{"formula": "CaCu2Al", "sg": "R-3m", "case": "(11-20) surface, 12.6 Å film", "xc": "vdW-DF-C09", "remark": "doubtful: it includes the strain energy of another functional's geometry", "surface energy [J/m2]": 1.53}
{"formula": "Pd3Sn", "sg": "I4/mmm", "case": "(100) face, 6.1 Å thick film", "xc": "SevenNet-l3i5 (machine-learned potential)", "surface energy [J/m2]": 1.14}